First-principles data

An O atom (bonded to 1 In and 3 Zn; 3.30 Å from the defect) at an O vacancy holding one H (charge +1; as H on metal; the missing O was bonded to 1 In and 3 Zn; nearest metals Zn at 1.9 Å, Zn at 2.0 Å, In at 2.0 Å, Zn at 2.8 Å and Zn at 3.3 Å) in amorphous InGaZnO4 was studied in LAK on r2SCAN geometries (remark: such values missed their lab check; a learned potential made the glass; includes a lasting rearrangement of the glass; the sign means little, as η is near 1), where its oxygen-17 quadrupolar coupling C_Q equals 2.25 MHz.